DFT results

## CoNi2InC (P4/mmm)
DFT (r2SCAN) results
reflectance (450 nm): 32 %
reflectance (550 nm): 42 %
reflectance (633 nm): 45 %
reflectance (650 nm): 46 %